Simulation summary

iridium fluoride IrF4 in Fdd2, no. 43 by HSE → calculated band gap 1.78 eV
rubidium magnesium phosphide RbMgP in P4/nmm, no. 129 by HSE12 → calculated band gap 2.52 eV
cesium nickel bromide CsNiBr3 in P6_3/mmc, no. 194, (11-20) surface plane, 11.1-Å-thick slab by HSE → calculated band gap 2.97 eV
MoSeTe in Imm2, sheet, 2 layers by HSE → calculated band gap 1.50 eV
CdZn4SeTe4 in R3m by r²SCAN → calculated band gap 0.82 eV
Ag3Cd2BiO6 in C2/m, (010) surface, 15.2 Å film by HSE → calculated band gap 0.94 eV
VAgAl2 intermetallic in P4/mmm, no. 123, (1 1 0) surface plane, 3.9-Å-thick slab by HSE12s → calculated band gap 0.00 eV
Ir4Ni intermetallic in R-3m, no. 166, (0001) surface plane, 10.7-Å-thick slab by HSE → calculated band gap 0.00 eV